Calculated properties

α-cristobalite SiO2(101) with 4.9 single silanols per nm², etch step (*O)2Si(OH)2 + H2O(g) + NH3(g) → (*O)Si(OH)3 + *OH + NH3(g) (H2O breaking the Si-O back bond, with NH3 as the proton's relay; once the site has reacted with 1 H2O), 1.63 nm² cell; RPBE//r2SCAN+rVV10 (remark: r2SCAN+rVV10 missed its lab check on barriers; a higher saddle may lie on the way; the saddle covers only a later part of the step); E_a (from the adsorbed state): 1.17 eV; ΔE‡ measured from the separated reactants: 0.48 eV
Si(001)-(2×1):Cl surface, apart from the reacting sites, reaction H2Se(g) → SeH* + H* (dissociative adsorption) at the two atoms of one dimer (bare Si and bare Si), A = 2.36 nm² per surface cell; HSE06-D3(BJ)//r2SCAN+rVV10 with a CCSD(T) cluster correction (remark: r2SCAN+rVV10 missed its lab check on barriers); E_a from the adsorbed state: 0.27 eV; apparent barrier referenced to separated reactants: -0.92 eV; reverse barrier: 2.00 eV